* monoclinic HfO2, Hf-site Ti adjacent to interstitial Li (Ti_Hf–Li_i), charge -1, spin 1, about C1 symmetry, nucleus: O with 3 Hf at 2.09 to 2.18 Å and 1 Ti at 2.19 Å, 2.19 Å from the atom with the most spin: PBEsol on HSE06 geometries (remark: the sign means little, as η is near 1) quadrupole coupling eQVzz/h of ¹⁷O -0.77 MHz